Computed values

monoclinic zirconium oxide [P21/c], Al-La pair (Al_Zr–La_Zr), charge -1, spin 1/2, about C1 symmetry, nucleus: Zr with 7 O at 2.08 to 2.22 Å, 3.1 Å from the atom with the most spin
functional: DD-PBE0 on HSE06 geometries
remark: this charge is never the stable one; the isotropic part is numerically unsure by about 3 MHz; the isotropic part lacks core polarization
a_iso(⁹¹Zr): 5.52 MHz